DFT results

crystal  system  functional  result
Nb ad-cluster of 5 atoms on Cu(111)  lowest-energy 2D structure, lying flat  r²SCAN+rVV10  d_min(Nb-Nb) in the cluster 2.33 Å; closest contact with a surface Cu atom 2.55 Å; sum of the Bader charges of the cluster atoms 1.68 e; net spin magnetization of the cluster by Hirshfeld partitioning 0.0 μB; adhesion energy relative to the free cluster frozen in its supported geometry (positive = bound) 11.66 eV
a 4-atom Nb cluster on bare TiN(100)  lowest heaped or upright form  r²SCAN+rVV10  d_min(Nb-Nb) in the cluster 2.53 Å; closest contact with a surface N atom 2.11 Å; sum of the Bader charges of the cluster atoms 0.74 e; net spin magnetization of the cluster by Hirshfeld partitioning 1.7 μB; adhesion energy relative to the free cluster frozen in its supported geometry (positive = bound) 5.45 eV